Formula & Case & Functional & Result \\
\hline
2H-tungsten(IV) selenide & H$_{\mathrm{i}}$-H$_{\mathrm{i}}$, 2H polytype, at the measured lattice, charge 0, atom: W with 6 Se at 2.50 to 2.53 Å, 4.9 Å from the defect & r2SCAN & ground-state partial charge on tungsten from Bader analysis 1.08 e; Bader charge difference Δq of W (defective minus pristine crystal) 0.00 e \\
aqueous [Ce(OH)2(H2O)5]⁺ & distorted capped trigonal prismatic, doublet & ωB97M-V/SMD//B3LYP-D4 with no outer waters & minimum Ce–OH Wiberg bond order 0.78; highest WBI among the Ce–OH bonds 0.80; smallest Ce–O(water) Wiberg bond index (WBI) 0.22; largest Wiberg index between cerium and any aqua ligand 0.28 \\
(111) facet of NiSi, Ni/Si-terminated, with adsorbed SiH$_3$ & lateral cell area: 1.16 nm² & rev-vdW-DF2 & φ (coverage 10.4 nm⁻²) 4.63 eV; average Bader charge per adsorbate at a coverage of 10.4 nm⁻² -0.01 e \\
SiO$_2$(101) surface (α-cristobalite) bearing 4.9 OH/nm² as single silanols & reaction O-Hf(C5H5)(NMe2)2* + OH → O-Hf(C5H5)(NMe2)(NMeCH2)* + H2O (hydrogen abstraction by a radical; following O-H* + HfCp(NMe2)3 → O-Hf(C5H5)(NMe2)2* + HNMe2; the grafted Hf is bonded to one O of the surface), lateral cell area of 1.63 nm² & r2SCAN+rVV10 & ZPE(separated products) − ZPE(separated reactants) -0.03 eV \\